Computed values

Crystal & Space group & Case & Theory & Remark & Defect formation energy [eV] \\
\hline
Hf2TiTaN & P4/mmm & neutral Hf-on-Ta antisite, 30-atom cell, from the pure elements & vdW-DF & doubtful: it includes the strain energy of another functional's geometry & 0.1 \\
BiAuPd14 & #123 & Au(Pd)^0 (site 4 of 5), 32-atom supercell, elemental reference states & N12 & doubtful: it includes the strain energy of another functional's geometry & -0.3 \\
Ga3NPAs & #156 & V(Ga)^0 (site 4 of 6), 36-atom supercell, elemental reference states & r²SCAN & - & 2.7 \\
GaZn2PtSc4 & #166 & Sc(Zn)^0, 32-atom supercell, elemental reference states & r²SCAN & - & 1.5 \\
BiSbTe2Se & - & Te(Se)^0 (next to 3 Sb) in a sheet, 20-atom supercell, elemental reference states & PBEsol & - & 0.2 \\
Zn5PtY2 & #11 & Zn(Pt)^0, 32-atom supercell, elemental reference states & HSE06 & doubtful: it includes the strain energy of another functional's geometry & 1.6 \\
Al3B2As5 & #160 & V(B)^0 (site 1 of 2), 70-atom supercell, elemental reference states & PBEsol & doubtful: the cells may differ in a second way, such as a distortion that only some of them made, so their differences needn't come from the stated change & 0.5 \\
In4PAsSb2 & #121 & As(i)^0, 32-atom supercell, elemental reference states & BEEF-vdW & doubtful: it includes the strain energy of another functional's geometry & 2.3 \\
Cd8S3Se5 & P3m1 & neutral Se vacancy (site 1 of 5), 48-atom cell, from the pure elements & PBEsol & - & 2.7 \\
Y4SbBi3 & #13 & V(Sb)^0, 32-atom supercell, elemental reference states & r²SCAN & - & 3.7 \\
As5Te7I & #1 & I(Te)^0 (site 3 of 7), 26-atom supercell, elemental reference states & HSE06+D3(BJ) & doubtful: it includes the strain energy of another functional's geometry & 0.1 \\
SnLa8Sb3Te4 & #166 & V(Te)^0 (site 1 of 2), 32-atom supercell, elemental reference states & LDA & doubtful: it includes the strain energy of another functional's geometry & 4.4 \\
rock-salt zirconium mononitride & - & H(i)^0, 32-atom supercell, N-rich conditions & r²SCAN & - & 1.4 \\
AgH2SO5 & #2 & V(Ag)^0 (site 1 of 2), 36-atom supercell, elemental reference states & HSE06 & doubtful: it includes the strain energy of another functional's geometry & 1.0 \\
Ag3Au & #12 & V(Ag)^0 (next to 9 Ag and 3 Au), 36-atom supercell, Ag-rich conditions & vdW-DF-C09 & doubtful: it includes the strain energy of another functional's geometry & 1.3 \\
Nb2TaTiC3 & #160 & Ta(Ti)^0, 28-atom supercell, elemental reference states & PBEsol & - & 0.3 \\
Ga3PdSc4 & #25 & Sc(Ga)^0 (site 2 of 3), 32-atom supercell, elemental reference states & HSE06 & doubtful: it includes the strain energy of another functional's geometry & 2.0 \\
Rh5Ge7 & #107 & V(Rh)^0 (5-fold site), 36-atom supercell, Ge-rich conditions & HSE06 & doubtful: it includes the strain energy of another functional's geometry & 2.4 \\
Sn5La8P & #82 & Sn(i)^0, 28-atom supercell, elemental reference states & r²SCAN & - & 1.1 \\
SnPdPtRh & #47 & Rh(Sn)^0, 32-atom supercell, elemental reference states & PET-OMat-S (machine-learned potential) & - & 2.2 \\
Zr2Hf3S9Se & #156 & V(Zr)^0 (site 2 of 2), 45-atom supercell, elemental reference states & r2SCAN+rVV10 & doubtful: it includes the strain energy of another functional's geometry & 7.8 \\
Cd5PbS3Te3 & #8 & V(Te)^0 (next to 2 Cd and 2 Pb), 36-atom supercell, elemental reference states & HSE06 & - & 1.3 \\
LaPt3Al2 & Cmcm & neutral La-on-Al antisite, 24-atom cell, from the pure elements & OFR2 & doubtful: it includes the strain energy of another functional's geometry & 1.4 \\
Pt4VSSe9 & #156 & v(Pt)^0 (site 3 of 4), 45-atom supercell, elemental reference states & r2SCAN+D3(BJ) & - & 3.5 \\